DFT results

| Compound | System | Functional | Remark | Result |
|---|---|---|---|---|
| amorphous gallium zinc oxide with an atomic Ga:Zn ratio of 1:1 | Ga atom (bonded to 4 O; 3.07 Å from the defect) at interstitial H (charge -1; as a hydroxyl; nearest metals Zn at 2.2 Å, Zn at 2.4 Å, Ga at 2.5 Å, Ga at 3.0 Å and Ga at 3.0 Å) | LAK on r²SCAN geometries | such values missed their lab check; a learned potential made the glass; metals trap two of the electrons; includes a lasting rearrangement of the glass | quadrupole interaction constant C_Q of the ⁷¹Ga nucleus -5.1 MHz |
| amorphous Ga-Zn oxide (Ga:Zn = 5:1) | Ga atom (bonded to 4 O; 2.34 Å from the defect) at interstitial H (charge +1; as a hydroxyl; nearest metals Ga at 2.3 Å, Ga at 2.4 Å, Ga at 2.6 Å, Zn at 2.6 Å and Ga at 3.1 Å) | HSE06 on r²SCAN geometries | such values missed their lab check; a learned potential made the glass | quadrupole interaction constant C_Q of the ⁷¹Ga nucleus 19.2 MHz |
| amorphous Ga2O3 | Ga atom (bonded to 4 O; 2.66 Å from the defect) at an O vacancy (charge +2; the missing O was bonded to 3 Ga; nearest metals Ga at 2.4 Å, Ga at 2.5 Å, Ga at 2.7 Å, Ga at 3.1 Å and Ga at 3.7 Å) | r2SCAN | such values missed their lab check; a learned potential made the glass; includes a lasting rearrangement of the glass | quadrupole interaction constant C_Q of the ⁷¹Ga nucleus -13.7 MHz; electric field gradient asymmetry parameter 0.22 |
| amorphous indium gallium zinc oxide with an atomic ratio of In:Ga:Zn = 1:3:2 | Ga atom (bonded to 4 O; 3.91 Å from the defect) at an O vacancy (charge 0; the missing O was bonded to 1 In, 1 Ga and 2 Zn; nearest metals In at 1.5 Å, Zn at 1.8 Å, Ga at 2.0 Å, Zn at 2.5 Å and Ga at 3.6 Å) | HSE06 on r²SCAN geometries | such values missed their lab check; a learned potential made the glass | quadrupole interaction constant C_Q of the ⁷¹Ga nucleus 8.6 MHz |